DFT results

Within r2SCAN+U, double perovskite NiMnIn₂O₆ is found to have an isochoric specific heat at 298 K of 0.436 J/(g K).